First-principles data

Formula & Space group & System & Method & Remark & Hole mass (harmonic mean over directions) [m_e] \\
\hline
C$_{3}$H$_{8}$ClNO$_{4}$ & No. 14 & at 1 GPa & LDA & doubtful & 6.409 \\